First-principles data

ordered WS₁.₅Se₀.₅ (P3m1, No. 156) by DFT (LDA) (remark: doubtful: it includes the strain energy of another functional's geometry) → formation energy -1.0 eV per atom